Calculated properties

1. Heusler ScCu2Ga (space group Fm-3m): r2SCAN meta-GGA total magnetic moment per atom 0.0 μB per atom
2. AlNaO$_6$Pd$_2$ (space group R3, No. 146): r²SCAN+rVV10 total magnetic moment per atom 0.0 μB per atom
3. BeIr$_3$Sc$_3$Si$_2$ (space group P-62m, No. 189): r2SCAN meta-GGA total magnetic moment per atom 0.0 μB per atom
4. BaO$_5$SrW (space group P2$_1$/m, No. 11): r2SCAN meta-GGA total magnetic moment per atom 0.0 μB per atom